triclinic C₂₈H₂₄HgN₂O₂S₂ (P1̄, triclinic) was studied in r²SCAN+rVV10, where its EFG Vzz (N) equals -6.23 ×10²¹ V/m², its quadrupole asymmetry parameter for nitrogen equals 0.52, its N quadrupolar coupling magnitude equals 3.08 MHz, its highest NQR transition frequency for N equals 2.71 MHz, its EFG Vzz (O) equals -14.1 ×10²¹ V/m² and its quadrupole asymmetry parameter for oxygen equals 0.41.
Within r2SCAN, rhombohedral TlBS₂ (R3̄m, rhombohedral) is found to have an EFG Vzz (Tl) of 11.2 ×10²¹ V/m², a quadrupole asymmetry parameter for thallium of 0.90, an EFG Vzz (B) of 0.49 ×10²¹ V/m², a quadrupole asymmetry parameter for boron of 0.38, a B quadrupolar coupling magnitude of 0.477 MHz and a highest NQR transition frequency for B of 0.244 MHz.
Within r2SCAN, tetragonal CrNi₅Pd₂ (I4/mmm, tetragonal) is found to have an EFG Vzz (Cr) of 2.03 ×10²¹ V/m², a quadrupole asymmetry parameter for chromium of 0.00, a Cr quadrupolar coupling magnitude of 7.37 MHz, a highest NQR transition frequency for Cr of 3.68 MHz, an EFG Vzz (Pd) of 0.56 ×10²¹ V/m² and a quadrupole asymmetry parameter for palladium of 0.00.
monoclinic La₄FeZn (C2/c, monoclinic) was studied in r2SCAN, where its EFG Vzz (Fe) equals -1.68 ×10²¹ V/m², its quadrupole asymmetry parameter for iron equals 0.98, its EFG Vzz (Zn) equals -2.51 ×10²¹ V/m², its quadrupole asymmetry parameter for zinc equals 0.74, its Zn quadrupolar coupling magnitude equals 7.39 MHz and its highest NQR transition frequency for Zn equals 2.04 MHz.
Within r²SCAN+U, CsBaTiF6 (Imma) is found to have an EFG Vzz (Cs) of 7.69 ×10²¹ V/m², a quadrupole asymmetry parameter for cesium of 0.71, a Cs quadrupolar coupling magnitude of 0.638 MHz, a highest NQR transition frequency for Cs of 0.129 MHz, an EFG Vzz (Ba) of 10.5 ×10²¹ V/m² and a quadrupole asymmetry parameter for barium of 0.80.
Within r2SCAN, Y2Au4InAl3 (P-4m2) is found to have an EFG Vzz (Y) of 3.59 ×10²¹ V/m², a quadrupole asymmetry parameter for yttrium of 0.15, an EFG Vzz (In) of -2.40 ×10²¹ V/m², a quadrupole asymmetry parameter for indium of 0.00, an In quadrupolar coupling magnitude of 44.9 MHz and a highest NQR transition frequency for In of 7.48 MHz.
monoclinic RbSnPSe₄ (P2₁/m, monoclinic) was studied in r²SCAN+rVV10, where its EFG Vzz (P) equals 0.76 ×10²¹ V/m² and its quadrupole asymmetry parameter for phosphorus equals 0.07.
tetragonal Cd(BH₄)₂ (P4₂nm, tetragonal) was studied in r2SCAN, where its EFG Vzz (Cd) equals -1.62 ×10²¹ V/m², its quadrupole asymmetry parameter for cadmium equals 0.48, its EFG Vzz (B) equals 1.01 ×10²¹ V/m², its quadrupole asymmetry parameter for boron equals 0.33, its B quadrupolar coupling magnitude equals 0.988 MHz and its highest NQR transition frequency for B equals 0.503 MHz.
Within r²SCAN+U, triclinic Ca₂AgCuF₈ (P1̄, triclinic) is found to have an EFG Vzz (Cu) of -17.1 ×10²¹ V/m², a quadrupole asymmetry parameter for copper of 0.15, a Cu quadrupolar coupling magnitude of 90.8 MHz and a highest NQR transition frequency for Cu of 45.6 MHz.
Within r2SCAN, Sr2Rh4Ge3Sb (P-4m2) is found to have an EFG Vzz (Sr) of 1.74 ×10²¹ V/m², a quadrupole asymmetry parameter for strontium of 0.16, a Sr quadrupolar coupling magnitude of 12.8 MHz, a highest NQR transition frequency for Sr of 2.13 MHz, an EFG Vzz (Sb) of -18.5 ×10²¹ V/m² and a quadrupole asymmetry parameter for antimony of 0.00.
Within r²SCAN+rVV10, monoclinic NaTl₂GaBr₄ (P2/m, monoclinic) is found to have an EFG Vzz (Na) of 0.124 ×10²¹ V/m², a quadrupole asymmetry parameter for sodium of 0.20, a Na quadrupolar coupling magnitude of 0.313 MHz, a highest NQR transition frequency for Na of 0.158 MHz, an EFG Vzz (Ga) of 0.42 ×10²¹ V/m² and a quadrupole asymmetry parameter for gallium of 0.71.
hexagonal MoO₃ (P6/mmm, hexagonal) was studied in r2SCAN, where its EFG Vzz (Mo) equals -4.20 ×10²¹ V/m², its quadrupole asymmetry parameter for molybdenum equals 0.83, its Mo quadrupolar coupling magnitude equals 2.23 MHz and its highest NQR transition frequency for Mo equals 0.608 MHz.